ZrSi2O6 (C2/c, monoclinic) / MACE-MPA-0 (machine-learned potential) / lowest optical phonon at the zone centre (negative if imaginary): 98.77 cm⁻¹
GaBP2 (P3m1, trigonal) / GGA-PBEsol / lowest optical phonon at the zone centre (negative if imaginary): 66.95 cm⁻¹
Mn5MoV4 (P4/mmm, tetragonal) / PET-OMat-S (machine-learned potential) / lowest optical phonon at the zone centre (negative if imaginary): 75.37 cm⁻¹
Al3GaAs2Sb2 (P3m1, trigonal) / PET-OMAD-S (machine-learned potential) / lowest optical phonon at the zone centre (negative if imaginary): 40.65 cm⁻¹